At the optB86b-vdW on r2SCAN geometries level, a niobium interstitial in zirconium disilicide in Cmcm, #63 (remark: not checked against measurements) shows an E_sol(Nb) vs. bulk Nb of 2.59 eV.

According to RPBE//rev-vdW-DF2, the reaction HfCp2* + H* → Hf(Cp)* + CpH* on Si-terminated HfSi(210) (axes b < c < a) (remark: this method puts whole depositions too far uphill) has a surface reaction energy ΔE, each adsorbate in its own cell of 0.34 eV.

According to r2SCAN, an Al atom (bonded to 5 O at 1.84 to 2.15 Å and 1 N at 2.00 Å; 1.9 Å into the amorphous Al2O3 from the electrode's outer plane) in a stack of TaN(001)/a-Al2O3/TaN(001) stack (remark: one small model of the interface; the stack has a lower, rebuilt form) has a ground-state Bader charge of Al of 2.58 e and a number of screening electrons drawn onto the core-hole atom in states within roughly 1 eV of the Fermi energy of 0.02.

At the RPBE level, W/Cu(100) (single W adatom, 0.25 ML N) (remark: not checked against measurements; the adatom is metastable, as it's lower once it enters or rearranges the surface; the added element's arrangement is assumed) shows a lowest hopping diffusion barrier of 1.877 eV.

According to HSE06 on r2SCAN geometries, a Ga atom (bonded to 4 O; 3.47 Å from the defect) at interstitial H (charge -1; as H on metal; nearest metals Ga at 1.6 Å, Ga at 2.9 Å, In at 3.4 Å, In at 3.4 Å and Ga at 3.5 Å) in amorphous ternary oxide containing indium and gallium in a mole ratio of 1 to 5 (remark: such values missed their lab check; a learned potential made the glass; usually not the lowest form at this charge) has a nuclear quadrupole coupling constant C_Q of ⁷¹Ga of -16.9 MHz.

According to RPBE on rescaled rev-vdW-DF2 geometries, near-surface P diffusion into the Si-terminated C54-TiSi2(111) slab (axes a < b < c, 1.5 P atoms/nm², from its most stable site up to 2.15 Å deep to that 2.15 to 4.3 Å deep) (remark: not checked against measurements; the clean surface is partly reconstructed; a host atom moved far off its site; metastable, as a structure with a displaced host atom lies over 1 eV lower; the saddle leads to a state with a displaced host atom; not the effective barrier, as the route passes a lower minimum that would trap the atom) has a transition-state energy relative to the initial state, excluding zero-point energy of 1.16 eV.

According to optB88-vdW on rev-vdW-DF2 geometries, an ordered monolayer of the carboxylic acid C12H25NO2 (R-COOH → RCOO* + H*, R = 11-aminoundecyl, H* on a surface anion) on bare monoclinic WO3(001) (1.84 molecules per nm², 1 per cell) (remark: this kind of calculation missed its lab check; such changes were mostly too negative; protons moved, so the layer isn't quite the equation's product) has a surface-dipole contribution to the work function change on coating (vacuum-level step, no band bending) of -0.92 eV.

According to binary-encounter-Bethe (BEB) theory on Hartree-Fock orbitals with an ωB97M-V threshold, gaseous AsMe2(tBu) (name: (tert-butyl)dimethylarsine) (remark: not checked against measurements) has a Maxwellian EII rate coefficient at kT_e = 2 eV of 7e-16 m³/s, a Maxwellian EII rate coefficient at kT_e = 3 eV of 4.8e-15 m³/s, a Maxwellian EII rate coefficient at kT_e = 5 eV of 2.9e-14 m³/s and a Maxwellian EII rate coefficient at kT_e = 10 eV of 1.4e-13 m³/s.